According to r²SCAN+rVV10, orthorhombic ordered K0.5Li0.5As (C2221, no. 20) has a magnetic moment of 0.0 μB/atom.
At the r²SCAN+rVV10 level, orthorhombic NaHgAs (Cmcm, no. 63) shows a magnetic moment of 0.0 μB/atom.
At the r2SCAN level, LiBa2NpO6 (I4/m) shows a magnetic moment of 0.0 μB/atom.
At the r2SCAN level, orthorhombic LuYAl2O6 (Pmc21, no. 26) shows a magnetic moment of 0.0 μB/atom.
At the r2SCAN level, monoclinic RbSbBr2F2 (P21/m, no. 11) shows a magnetic moment of 0.0 μB/atom.
According to r2SCAN, monoclinic Pr2MgPd4Ag2 (C2/m, no. 12) (remark: 4f moments left out) has a magnetic moment of 0.0 μB/atom.
At the r²SCAN+rVV10 level, monoclinic Rb2MgGeBr6 (P21, no. 4) shows a magnetic moment of 0.0 μB/atom.
At the r2SCAN level, orthorhombic CuAgSn (Pnma, no. 62) shows a magnetic moment of 0.0 μB/atom.